Computed values

| Formula | Case | Method | Remark | Result |
|---|---|---|---|---|
| MoSi2-type Zr₂Pd | r2SCAN structure | r2SCAN + Boltzmann transport with a constant mean free path | this method missed its lab check | normal Hall coefficient at 295 K (low field along a, negative for n-type conduction) 2.41 ×10⁻¹⁰ m³/C; 295 K low-field ordinary Hall coefficient (B along c, electrons negative, holes positive) -0.725 ×10⁻¹⁰ m³/C; ordinary R_H at 295 K (low-field limit, directional average, negative if electron-like) 1.37 ×10⁻¹⁰ m³/C |
| uncovered Cu(111) substrate | one impact of a neutral 15 eV Ar atom, incident along the normal, on a line that passes 0.71 Å from Cu at the top and 1.90 Å from Cu at the top, slab at 0 K, at the moment of the greatest force on the projectile | r2SCAN molecular dynamics | one trajectory, not a mean | F_projectile 31.7 eV/Å; projectile–Cu nearest-neighbor distance 1.56 angstrom; depth of the incident particle beneath the highest host atom (negative when above) -1.25 angstrom; projectile kinetic energy E_k 4.09 eV |